Computed values

[r2SCAN+rVV10] silicon-rich hydrogenated amorphous silicon nitride (SiN:H) with 13% H (modelled as Si52N56H16), reaction Si-Si + HCl → Si-Cl + H-Si of one molecule with one Si-Si bond, at one 2.28 Å bond picked as typical, with the attacked Si bonded to 2 N and 2 Si, and the leaving Si to 2 N and 2 Si at angles of 86°, 102° and 119° to the bond, with the molecule beside it, before it reacts (remark: the glass is a bond-switching model): distance d between the Si at the site of attack and the leaving Si = 2.27 Å, separation between the Si under attack and the incoming molecule's Cl = 3.71 Å, d(Cl_molecule–H_transferred) = 1.32 Å, distance between the leaving-group silicon and the transferring hydrogen = 3.13 Å
[r2SCAN+rVV10] hydrogenated amorphous silicon carbide (a-SiC:H, 42 at.% H, Si40C44H60 cell), reaction Si-Si + CH3OH → Si-OCH3 + H-Si of one molecule with one Si-Si bond, pre-reaction complex at a typical Si–Si site, d = 2.47 Å, attacked Si coordinated by 3 C and 1 Si, leaving Si by 3 C and 1 Si making 101°, 110° and 119° with the bond (remark: the glass is a bond-switching model): distance d between the Si at the site of attack and the leaving Si = 2.51 Å, separation between the Si under attack and the incoming molecule's O = 2.42 Å, d(O_molecule–H_transferred) = 0.97 Å, distance between the leaving-group silicon and the transferring hydrogen = 4.05 Å